Calculated properties

DFT (PBE) run on Cu2CdHfO4 (C2/m), +3% biaxial strain in the (001) plane, other dimensions held finished: energy relative to the unstrained cell = 24.11 meV/atom, mean in-plane stress, positive in tension = 8.464 GPa
DFT-LDA run on GeO4Sn3 (Cm) (remark: doubtful: the cell's symmetry or starting geometry may have kept it from a lower structure) finished: volume = 16.0 Å³ per atom
SevenNet-0 (machine-learned potential) run on Al2O6YYb (P-3m1) finished: lowest optical phonon at the zone centre (negative if imaginary) = 73.21 cm⁻¹
DFT-LDA run on In2Al2AsSb3 (R3m) finished: density of states within about 0.2 eV of the Fermi level = 0.035 states/eV per atom